First-principles data

r2SCAN meta-GGA gives an O atom (bonded to 1 In and 3 Ga; 3.99 Å from the defect) at interstitial H (charge -1; as H on metal; nearest metals Ga at 1.7 Å, In at 2.3 Å, Ga at 2.5 Å, Ga at 2.6 Å and Zn at 3.1 Å) in amorphous InGaZnO4 quenched at 270 K/ps (remark: not checked against measurements; a learned potential made the glass; usually not the lowest form at this charge; without the cell's charged background, about 0.2 eV higher per unit of positive charge; with the core hole its sign may differ) an initial-state O 1s core-level shift (CLS) from the mean O binding energy in the defect-free film of 0.05 eV and an O 1s binding energy shift in the initial-state approximation, relative to the same atom without the defect of -0.04 eV.